Computed values

CdPo in F-43m, cubic, (1 1 1) slab, Po termination above Cd; r2SCAN+rVV10; work function φ 5.87 eV